Simulation summary

Task: estimate the RPA@r2SCAN result for LaTlS2 (#160).
Answer: E_form -1.71 eV per atom

Q: What does PBEsol give for ordered PbS0.75Te0.25 (#38)?
A: The E_form is -0.48 eV per atom.

Task: estimate the r2SCAN+D3(BJ)-ATM result for Hf3ZrN3 (R3m).
Answer: E_form -1.69 eV per atom

Q: What does HSE06 give for ordered PbS0.4Se0.6 (#166)?
A: The E_form is -0.59 eV per atom.

Task: estimate the PBEsol result for RuNiGe2 (Fm-3m).
Answer: E_form -0.08 eV per atom

Task: estimate the PET-OMAD-S (machine-learned potential) result for Ba2AuP (#166).
Answer: E_form -0.80 eV per atom

Task: estimate the HSE06+D3(BJ) result for La2GaSbTe6 (#8).
Answer: E_form -0.87 eV per atom

Q: What does r2SCAN give for YNbO4 (I41/amd)?
A: The E_form is -3.40 eV per atom.

Task: estimate the r2SCAN+SOC result for RbLiZnS2 (#15).
Answer: E_form -1.31 eV per atom

Q: What does OFR2 give for ordered PtTe0.25S0.75 (#6) (remark: doubtful: it includes the strain energy of another functional's geometry)?
A: The E_form is -0.19 eV per atom.

Task: estimate the MS2 result for NaInS2 (R3m) (remark: doubtful: it includes the strain energy of another functional's geometry).
Answer: E_form -0.95 eV per atom

Task: estimate the HSE06 result for Au2AgIn (#123).
Answer: E_form -0.13 eV per atom